* HfZrO4 (space group Pc), interstitial O next to interstitial O, polar orthorhombic phase, Hf and Zr in alternate (001) planes, charge +1, spin 1/2, about C1 symmetry, nucleus: O with 2 Zr at 2.07 to 2.18 Å and 1 Hf at 2.08 Å, 2.64 Å from the atom with the most spin: DD-PBE0 on HSE06 geometries (remark: this charge is never the stable one) isotropic ¹⁷O hyperfine coupling a -4.93 MHz, axial ¹⁷O hyperfine coupling b (A∥ = a + 2b) -3.86 MHz, quadrupole coupling eQVzz/h of ¹⁷O 2.22 MHz, net spin on the atom (in its Voronoi cell) 0.021 electrons
* OH-terminated amorphous SiO2 (4.1 OH nm⁻²), reaction OH* + APTES → C9H22NO3Si* + H2O (APTES = (3-aminopropyl)triethoxysilane), 1.45 nm² cell: optB88-vdW//r²SCAN+rVV10 (remark: r2SCAN+rVV10 missed its lab check on barriers; a lower path may exist; one patch of a glass that a learned potential made; the slab has a lower form) activation barrier (from the adsorbed state) 1.60 eV, transition-state energy (relative to the separated reactants) -0.43 eV